r2SCAN+rVV10 predicts that RuC (space group F-43m) (face: (1 1 0)) has a surface energy γ of the (110) face with its energetically favored termination of 2.69 J/m² and a (110) work function for the energetically most favorable termination of 4.69 eV.
r2SCAN gives LaPt$_4$Hg (space group F-43m) (face: (1 1 0)) a surface energy γ of the (110) face with its energetically favored termination of 1.16 J/m².
r2SCAN predicts that CaRhGe$_3$ (space group Pm-3n) (face: (1 1 0)) has a surface energy γ of the (110) face with its energetically favored termination of 0.75 J/m².